PET-OMAD-S+D3(BJ) (machine-learned potential) gives InGa5Se5S (No. 8) (P = 4 GPa) a lowest optical phonon frequency at Γ (imaginary shown as negative) of 48.99 cm-1. rVV10 predicts that α-O (C2/m) has a lowest optical phonon frequency at Γ (imaginary shown as negative) of 106.3 cm-1. HSE12 predicts that BaAuGe3 (I4mm) has a lowest optical phonon frequency at Γ (imaginary shown as negative) of 80.41 cm-1. DFT-r2SCAN gives Mo3Ni (No. 223) (in the Ta3Ni lattice) a lowest optical phonon frequency at Γ (imaginary shown as negative) of 82.42 cm-1. DFT-HSE06 gives LaGaSi2 (P-3m1) (on the lattice of LaAlSi2) a lowest optical phonon frequency at Γ (imaginary shown as negative) of 62.52 cm-1. DFT-PBEsol gives orthorhombic barium indate a lowest optical phonon frequency at Γ (imaginary shown as negative) of 78.24 cm-1. PET-OMat-S (machine-learned potential) gives Mg6AgZn (No. 139) a lowest optical phonon frequency at Γ (imaginary shown as negative) of 57.80 cm-1. DFT-r2SCAN predicts that LaSnSbO6 (No. 149) has a lowest optical phonon frequency at Γ (imaginary shown as negative) of 123.1 cm-1, an average κL at 300 K of 8.518 W/(m·K), a lattice thermal conductivity perpendicular to the c axis at 300 K of 9.462 W/(m·K), a c-axis component of the lattice thermal conductivity tensor at 300 K of 6.630 W/(m·K) and an orientation-averaged phonon thermal conductivity at 300 K for isotopically pure material of 8.573 W/(m·K). PET-OMat-S+D3(BJ) (machine-learned potential) gives In2Ga4AsP3Sb2 (No. 5) a lowest optical phonon frequency at Γ (imaginary shown as negative) of 39.97 cm-1. DFT-PBEsol gives Sr2LaNbO6 (No. 87) a lowest optical phonon frequency at Γ (imaginary shown as negative) of -129.2 cm-1, an average high-frequency dielectric constant of 4.746, a mean long-wavelength refractive index of 2.179 and an extraordinary minus ordinary refractive index of 0.035. DFT-HSE06 predicts that IrCuAl2 (No. 187) (in the NiCuAl2 lattice) has a lowest optical phonon frequency at Γ (imaginary shown as negative) of 94.40 cm-1. SevenNet-l3i5 (machine-learned potential) gives V2ZnPd5 (No. 139) a lowest optical phonon frequency at Γ (imaginary shown as negative) of -38.21 cm-1.